Computed values

formula  functional  remark  thermochemical threshold at 0 K [eV]
gas-phase dissociative ionization e⁻ + Pt(MeCp)Me → PtMe + MeCp⁺ + 2 e⁻  r²SCAN-D4//ωB97X-D3(BJ)  not checked against measurements; a ground state's spin is unsure  10.42
dissociative electron ionisation of an isolated GaCl(NH2)2 molecule giving neutral Ga(NH2)2, Cl⁺ and 2 outgoing electrons  B2GP-PLYP-D3(BJ)//ωB97X-D3(BJ)  not checked against measurements  17.44
the gas-phase dissociative electron attachment e⁻ + Ta(NH2)3 → Ta(NH2)2⁻ + NH2  CCSD(T)//ωB97X-D3(BJ)  not checked against measurements  3.96
gas-phase ion-pair production with cation rearrangement (e⁻ + HfCl3(OCH2CF3) → HfCl2(OCH2CF3)⁺ + Cl⁻ + e⁻)  ωB97M-V//ωB97X-D3(BJ)  not checked against measurements  8.34
gas-phase dissociative electron attachment e⁻ + Ga(OMe)3 → Ga(OMe)2 + OCH3⁻  CCSD(T)//ωB97X-D3(BJ)  not checked against measurements  2.35
the gas-phase dissociative ionization e⁻ + VO2(OH) → VO2 + OH⁺ + 2 e⁻  r²SCAN-D4//ωB97X-D3(BJ)  not checked against measurements  17.73
formation of [SnCl3]⁻ together with rearranged [NiPr2]⁺ by electron impact on SnCl3(NiPr2)(g)  B2GP-PLYP-D3(BJ)//ωB97X-D3(BJ)  not checked against measurements  3.54
RuH2(PF3)3⁺ (isomerized) + PF3 + 2e⁻ channel in electron-impact ionization of gas-phase RuH2(PF3)4  ωB97M-V//ωB97X-D3(BJ)  not checked against measurements  9.93
dissociative electron capture by gaseous SnOF2 to give SnOF⁻ and atomic fluorine  ωB97M-V//ωB97X-D3(BJ)  not checked against measurements  0.62
dissociative (e,2e) reaction of gas-phase YBr yielding Y⁺ and atomic Br  PBE0-D3(BJ)//ωB97X-D3(BJ)  not checked against measurements; includes a large, rough spin-orbit shift; a ground state's spin is unsure  10.70
the gas-phase dissociative ionization e⁻ + WOCl → WO⁺ + Cl + 2 e⁻  ωB97M-V//ωB97X-D3(BJ)  not checked against measurements  12.50
capture of a free electron by vapor-phase SiF2(NiPr2) with dissociation to SiF2⁻ + NiPr2  B2GP-PLYP-D3(BJ)//ωB97X-D3(BJ)  not checked against measurements  1.79